elementary step Mo(OH)Cl₄* + H* → MoCl₄* + H₂O* on Mo(110) by r2SCAN+rVV10//rev-vdW-DF2 (remark: the same calculation in rev-vdW-DF2 missed its lab check; only an estimate, as no saddle converged) => reaction barrier referenced to the separately adsorbed reactants 0.92 eV
elementary step CH₂CHCH₂* + O* → CH₂CHCH* + OH* on Ru(0001) by r2SCAN+rVV10//rev-vdW-DF2 (remark: the same calculation in rev-vdW-DF2 missed its lab check) => reaction barrier referenced to the separately adsorbed reactants 1.53 eV